Computed values

MgCo3O4 in Pm by GGA-PBEsol -> volume 11.0 Å³/atom
PtCu2Al2 in R3m by GGA-PBEsol -> volume 13.7 Å³/atom